First-principles data

compound & case & functional & remark & log10 of the net rate per site in s⁻¹, ignoring competing reactions (150 °C) & log10 of the net rate per site in s⁻¹, ignoring competing reactions (250 °C) & log10 of the net rate per site in s⁻¹, ignoring competing reactions (350 °C) \\
\hline
a-HfO2 with a surface OH coverage of 6.7 per nm² & reaction O-H* + HfCl4 → O-HfCl3* + HCl at a full inhibitor layer of ethanol (bound by EtOH + OH* → C2H5O* + H2O; 5.9 per nm²), 1.19 nm² surface unit cell, gas-phase pressure of 10 Pa & transition-state theory on r²SCAN+rVV10 & not checked against measurements; one patch of a glass that a learned potential made; with estimated vibrations & -10.2 & -8.5 & -7.3 \\